Within transition-state theory on HSE06-D3(BJ)//r²SCAN+rVV10 with a CCSD(T) cluster correction, the reaction GeH4(g) → GeH3* + H* (dissociative adsorption) at the two atoms of one dimer (bare Si and bare Si) on otherwise H-saturated Si(001)(2×1) (2.36 nm² cell) (remark: r2SCAN+rVV10 missed its lab check on barriers) is found to have a log10 r (r in s⁻¹ per free site), from the gas phase at 1 Torr and 400 °C of 1.2, a log10 r (r in s⁻¹ per free site), from the gas phase at 1 Torr and 600 °C of 1.7, a log10 r (r in s⁻¹ per free site), from the gas phase at 1 Torr and 800 °C of 2.0, a log10 r (r in s⁻¹ per free site), from the gas phase at 1 Torr and 1000 °C of 2.2, a log10 of the rate coefficient in s⁻¹ for crossing the barrier out of the adsorbed state at 400 °C of 9.1 and a log10 of the rate coefficient in s⁻¹ for crossing the barrier out of the adsorbed state at 600 °C of 9.8.
LuAg2 (I4/mmm) (r2SCAN structure) was studied in LAK + Boltzmann transport with a constant mean free path (remark: the same calculation in r2SCAN missed its lab check), where its apparent carrier concentration from the magnitude of the mean Hall coefficient at 295 K equals 11.9 ×10²² cm⁻³ and its μ_H(295 K) per nm of mean free path equals 0.326 cm²/(V s).
Within r²SCAN+rVV10, lone palladium atom on a free-standing one-layer 1T-HfS2 membrane with two S vacancies, one in each face and as near each other as possible (at the transition state for passing through) is found to have an out-of-plane distance from the centre plane of the sheet of 0.20 Å, a Bader charge on the Pd atom of -0.83 e, a closest Pd–Hf distance of 2.48 Å and a deformation energy, E_def, of the 2D sheet of 0.50 eV.
Pyridine adsorbed on clean (111) facet of Cu (0.88 nm² cell) was studied in transition-state theory on optB88-vdW//r²SCAN+rVV10 (remark: not checked against measurements), where its Arrhenius E_des for intact molecular desorption at 250 °C equals 0.73 eV, its log10 of the rate constant for non-dissociative desorption in s⁻¹ at 150 °C equals 7.7, its log10 of the rate constant for non-dissociative desorption in s⁻¹ at 250 °C equals 9.4, its log10 of the rate constant for non-dissociative desorption in s⁻¹ at 350 °C equals 10.5 and its log10 of the rate constant for non-dissociative desorption in s⁻¹ at 450 °C equals 11.3.